Computed values

crystal  space group  case  theory  remark  result
PtPd5La2Si  Cm  -  N12  doubtful: it includes the strain energy of another functional's geometry  formation energy per atom -0.9 eV atom⁻¹
Ta2CuPtPd12  I4/mmm  -  PET-OMAD-S (machine-learned potential)  -  G_H 79.93 GPa; VRH-averaged elastic modulus E 212.4 GPa; elastic stiffness coefficient c11 267.6 GPa; elastic stiffness coefficient c12 169.7 GPa; elastic stiffness coefficient c13 175.0 GPa; elastic stiffness coefficient c33 289.9 GPa
wolframite-type MgMoO4  P2/c  (001) surface, 9.8 Å film  DFT-LDA  -  ionization potential (IP) 8.3 eV
FeCr4Nb5(101)  P4/mmm  12.0 Å thick film  HSE06 hybrid DFT  -  magnetization M 0.7 μB per atom
Ir2Mo5Nb  P-4m2  neutral vacant Mo site (Va_Mo) (site 2 of 2), 32-atom simulation cell  r2SCAN+SOC  -  average DOS within approximately ±0.4 eV of the Fermi level 0.971 states/eV per atom
RhTi2Si2(100)  C2/m  8.6 Å thick film  DFT-LDA  -  average DOS within approximately ±0.2 eV of the Fermi level 0.774 states/eV per atom
SnZn5Li6  Immm  -  r2SCAN meta-GGA  -  formation energy per atom -0.2 eV atom⁻¹
CaMg3Zn  P21/m  -  GGA-PBEsol  -  lowest zone-centre optic mode frequency (negative when imaginary) 86.62 cm^-1
Al7ZnBa2  P-4m2  neutral Al self-interstitial (Al_i), 40-atom simulation cell  r2SCAN meta-GGA  -  average DOS within approximately ±0.4 eV of the Fermi level 0.272 states/eV per atom
W2SrBaO8  I-4m2  -  SevenNet-l3i5 (machine-learned potential)  -  G_H 12.94 GPa; VRH-averaged elastic modulus E 35.80 GPa; elastic stiffness coefficient c11 91.79 GPa; elastic stiffness coefficient c12 16.72 GPa; elastic stiffness coefficient c13 33.16 GPa; elastic stiffness coefficient c33 118.4 GPa
Pb3La5S  P6_3/mcm  neutral S self-interstitial (S_i), relative to the pure elements, supercell of 36 atoms  vdW-DF3-opt2  doubtful: it includes the strain energy of another functional's geometry  E_f -2.4 eV
W2NbS3Te3  Cm  N-on-S substitution (N_S) (site 2 of 3), 1 of 9 replaced  r2SCAN+rVV10+SOC  doubtful: it includes the strain energy of another functional's geometry  substitution energy E_sub 1.5 eV
delafossite LaCuO2  R-3m  Mo substituting for Cu, 1 in 8  HISS  doubtful: differences from other cells or methods may come from unequal k-meshes, smearings or other settings  maximum local spin moment 2.554 μ_B
B4PAs2Sb  Cm  -  TPSS  -  computed band gap E_g 0.8 eV
CoPt2Ni  I4/mmm  (100) surface, 3.8 Å film  r2SCAN+rVV10  -  magnetization M 1.0 μB per atom
NbTi5C6  C2/m  (010) surface, 4.6 Å film  HSE06 hybrid DFT  -  average DOS within approximately ±0.2 eV of the Fermi level 0.426 states/eV per atom
Cd4MgO5(110)  I4/mmm  4.6 Å thick film  HSE06 hybrid DFT  -  average distance from each atom to its closest neighbor 2.213 Å; film thickness (nucleus to nucleus) 2.401 Å; separation of the closest pair of atoms 2.014 Å
TlGaO2  Ima2  -  r2SCAN meta-GGA  -  formation energy per atom -1.6 eV atom⁻¹
TiNi2Si6  P-3m1  neutral Ni vacancy, 36-atom cell, from the pure elements  vdW-DF-cx  doubtful: it includes the strain energy of another functional's geometry  E_f 2.0 eV
SnCdNaKS4  I-4  -  HSE06 hybrid DFT  -  computed maximum gap around the Fermi energy 3.069 eV; computed HOMO-LUMO energy gap ΔE_HL 3.069 eV
Sc5SbTe4  I4/m  -  r2SCAN meta-GGA  -  a-axis length 9.312 Å; length of lattice vector c 5.884 Å; D_calc 5.577 g/cm^3; average distance from each atom to its closest neighbor 2.901 Å; separation of the closest pair of atoms 2.859 Å
Mo10Ta  C2/m  neutral Ta-on-Mo antisite (Ta_Mo) (site 3 of 5), 33-atom simulation cell  LDA (VWN)  -  average DOS within approximately ±0.4 eV of the Fermi level 0.580 states/eV per atom
Ga3In5P8  Cm  -  r2SCAN meta-GGA  -  a-axis length 7.022 Å; lattice constant b 4.055 Å; length of lattice vector c 26.70 Å
calcium disilicide  I4_1/amd  -  HSE06 hybrid DFT  -  average DOS within approximately ±0.4 eV of the Fermi level 0.235 states/eV per atom
PdHf2Si2  P4/mbm  Zr-on-Hf substitution (Zr_Hf), 1 of 12 replaced  r2SCAN meta-GGA  -  substitution energy E_sub -0.2 eV
hexagonal GaInO3  P6_3/mmc  Re-on-Ga substitution (Re_Ga), x_Re = 12.5%  r2SCAN meta-GGA  doubtful  net spin magnetization integrated over the cell 3.934 μ_B; maximum local spin moment 3.117 μ_B
YMn2B2  I4/mmm  -  PET-OMat-S (machine-learned potential)  -  cell volume per atom 12 Å3/atom
La5Si3O  Fmmm  neutral vacant La site (Va_La) (17-fold site), 36-atom simulation cell  HSE06 hybrid DFT  -  average DOS within approximately ±0.4 eV of the Fermi level 0.490 states/eV per atom
Ti3C2O  C2/m  (010) surface, 9.1 Å film  DFT-LDA  -  computed band gap E_g 0.0 eV
In2GaAl4P7  Imm2  neutral Ga-on-P antisite (next to 4 Al), 28-atom cell, from the pure elements  vdW-DF-C09  doubtful: it includes the strain energy of another functional's geometry  E_f 3.5 eV
CuH3NCl  I2_13  neutral vacant Cu site (Va_Cu), 48-atom simulation cell  HSE06 hybrid DFT  -  computed maximum gap around the Fermi energy 3.921 eV; computed HOMO-LUMO energy gap ΔE_HL 0.000 eV
Cu2CdGeTe4  I-42m  Se substituting for Cd, 1 in 4  r2SCAN meta-GGA  -  average bond length at the dopant site (4 nearest neighbors) 3.005 Å; relative change in mean atomic volume 0.577 %